First-principles data

tetragonal barium tin telluride Ba4SnTe5 (I4)
functional: r2SCAN and r2SCAN+rVV10
n (E ⊥ c): 2.588
nc: 2.524